Simulation summary

rev-vdW-DF2 predicts that H at a subsurface interstitial site of Si-terminated ZrSi$_2$(021) (c < a < b setting, H coverage 1.6 nm⁻², lowest-energy site at depth ≤ 2.58 Å) has a height of H above the clean surface's top atoms of -1.35 Å, a distance from H to the nearest Si of 1.67 Å, a distance from H to the nearest Zr of 2.07 Å and a Bader charge of H of -0.63 e.
rev-vdW-DF2 gives the MnP-type RhSi(011) slab in which one Rh atom 3.3 Å below the Si-terminated surface is replaced by H (axes b < a < c, H sits at the side of the vacancy, whose formation is included) a height of H above the clean surface's top atoms of -3.54 Å, a displacement of H from the lattice site of 1.27 Å, a distance from H to the nearest Rh of 1.69 Å, a distance from H to the nearest Si of 1.76 Å, a Bader charge of H of -0.31 e and a largest displacement of a host atom of 0.32 Å.